We ran HSE06 on Ta3NbO10 (space group Amm2, #38) (uniaxial strain ∥ [100]: +1%) and found that its calculated smallest valence-to-conduction band gap at the same k-point is 4.195 eV. When Sb4NI (space group P3m1) is calculated with optB88-vdW, the cell volume per atom is 28 Å³/atom. When rutile-type zirconium oxide is calculated with PBE, the hole effective mass (harmonic mean over directions) is 2.012 m_0. When CsPbI2Br perovskite (space group P4/mmm) is calculated with HSE06@PBE, the calculated E_gap is 1.8 eV. We ran PBEsol on a nanosheet of WMoTe4 (remark: doubtful) and found that its electron band mass is 0.47 m_0. We ran r2SCAN on AuAlTe2 (space group P3m1, #156) (remark: doubtful: it includes the strain energy of another functional's geometry) and found that its ΔE_f is -0.2 eV/atom. When NbAg (space group Cmmm, #65) (cell parameters taken from MoAg) is calculated with SCAN (remark: doubtful), the mean Fermi velocity ⟨v_F⟩ is 6.171 10⁵ m/s. When antiperovskite tetrairon mononitride (nonmagnetic calculation) is calculated with PBE, the lattice constant a is 3.664 Å, the density is 8.013 g/cm3 and the average distance from each atom to its closest neighbor is 1.984 Å. In the lab, Fe4N (E2_1 cubic, Pm-3m) shows a density of 7212 kg/m³. In the lab, Fe4N (antiperovskite, Pm-3m) shows a = 3.795 Å (bulk). When Ti6VC2N5 (space group R3m, #160) ((0001) in-plane biaxial strain of +1%) is calculated with PET-OMat-S (machine-learned potential), the cell volume per atom is 10 Å³/atom. We ran vdW-DF-C09 on wurtzite aluminum monophosphide (space group P6_3mc, #186) and found that its calculated E_gap is 1.9 eV. When AlP (F-43m) is measured, the band gap is 2.43 eV. When Fe2CoNi (space group P4/mmm, #123) ((001) in-plane biaxial strain of -1%) is calculated with PET-OMat-S (machine-learned potential), the cell volume per atom is 11 Å³/atom. When Al6Se7 (space group P2_1/m, #11) ((100) in-plane biaxial strain of +1%) is calculated with PBE, the cell volume per atom is 22 Å³/atom.